First-principles data

r2SCAN meta-GGA gives MnRhCuGa in F-43m a formation energy of -0.38 eV per atom.

r2SCAN+U gives Cr4OF11 in C2 an electron density of states mass of 9.6 m_e, an effective density of conduction states at 300 K of 7.4e+20 per cm³, a distance to the next conduction band of its spin of 1.34 eV, a distance to the conduction bottom of the other spin of 2.28 eV, a hole density of states mass of 20 m_e and an effective density of valence states at 300 K of 2.2e+21 per cm³.